Compound	Symmetry	Method	Result
TaCu$_{3}$TeSe$_{2}$S	Cm	r2SCAN	electron band mass 1.10 mₑ
La$_{5}$S$_{6}$	C2/m	r2SCAN+rVV10	spectral width of the indefinite-permittivity range 0.00 eV; absorptive part ε$_{2}$ of the interband dielectric function averaged from 800 to 2500 nm 6.3